Crystal, Space group, Case, Theory, Remark, Result, measured
HoBi2O4I, P4/mmm, -, mBEEF, doubtful: it includes the strain energy of another functional's geometry, E_form -2.03 eV atom⁻¹, -
GaSbO₄, C2/m, -, SCAN, -, theoretical VBM–CBM gap 2.00 eV, -
ordered In₀.₆Al₀.₄P, P4/mmm, -, r2SCAN, -, cell volume per atom 20.5 Å^3/atom, -
PtTbAs, F4̄3m, -, PBEsol+U+SOC, -, theoretical VBM–CBM gap 0.00 eV, -
Mn2CoS2O4, Cm, +0.8% uniaxial strain along [010], r²SCAN+rVV10, -, theoretical VBM–CBM gap 0.00 eV, -
Al₂Ba₂O₅, P4/mmm, -, r2SCAN, -, theoretical smallest direct gap 1.525 eV, -
CuPt₄Co₃, P4/mmm, -, r2SCAN, -, second-order elastic constant C13 171.3 GPa; second-order elastic constant C33 300.2 GPa; second-order elastic constant C44 110.2 GPa; max. atomic spin moment m_s 2.194 μB; ν_H 0.325; longitudinal acoustic velocity (polycrystalline average) 4.676 km/s, -
C₁₆H₁₀HgN₄O₂, P1̄, under 4 GPa pressure, r²SCAN+D3(BJ), -, conduction-band effective mass 0.62 m₀, -
SnCdPb₂Te₄, R3̄m, -, r2SCAN, -, cell volume per atom 32.4 Å^3/atom, -
W₂O₅, C2/c, (001) plane strained biaxially by -2%, r2SCAN, -, cell volume per atom 11.5 Å^3/atom, -
Cu₃Pt₃Hf₂, Pmmm, -, PBEsol, -, cell volume per atom 15.0 Å^3/atom, -
OsCr₂, Fd3̄m, -, r2SCAN, -, DOS near E_F (about ±0.2 eV) 0.736 states/eV per atom, -
MoF₆, P3̄1m, under 2 GPa pressure, HSE06+D3, -, mass per unit volume 3.760 g/cm³; mean nearest-neighbour distance 1.819 Å; minimum first-shell coordination distance d_min of Mo 1.819 Å; longest Mo–X distance (X = first-shell neighbor) 1.819 Å, "MoF6 (orthorhombic, Pnma) at ambient pressure: density 3.27 g/cm³ (237 K)"
Co2PdSiO4, Fmm2, -, MACE-MPA-0 (machine-learned potential), -, cell volume per atom 12.2 Å^3/atom, -
rock-salt TiC, -, -, LDA (VWN)+SOC, -, DOS near E_F (about ±0.2 eV) 0.154 states/eV per atom; average Fermi velocity 5.426 10⁵ m/s, -
KRuBi2O6, R3, -3.6% biaxial strain in the (0001) plane, PBEsol+DMFT, -, theoretical VBM–CBM gap 0.00 eV, -
In₈AuAg, C222, -, LDA, -, theoretical VBM–CBM gap 0.00 eV, -
CBr₂Se₄, Pna2₁, under 1.5 GPa pressure, HSE06+D3(BJ), -, theoretical smallest direct gap 2.160 eV, -
BaInAlO4, I4mm, -, vdW-DF-cx, without LO-TO splitting, highest optical phonon frequency at Γ 751 1/cm, -
Sn₂Ba₄Sb₅, P2/m, -, PBEsol, -, theoretical VBM–CBM gap 0.00 eV, -
NiIr₂, Fmmm, -, HSE06, -, theoretical VBM–CBM gap 0.00 eV, -
MgHg2S3, P-3m1, on the lattice of MgHg2Se3, SCAN+rVV10, -, theoretical VBM–CBM gap 0.00 eV, -
ordered InP₀.₈₇₅Sb₀.₁₂₅, P4̄m2, -, PBEsol, -, minimum optical phonon frequency ω_min at the Γ point (imaginary modes negative) 49.00 1/cm, -
LuSiO, R3̄m, -, HSE06, -, second-order elastic constant C13 61.17 GPa; second-order elastic constant C33 194.1 GPa; second-order elastic constant C44 77.86 GPa; ν_H 0.241; longitudinal acoustic velocity (polycrystalline average) 5.377 km/s; transverse sound velocity v_t of the polycrystalline aggregate 3.140 km/s, -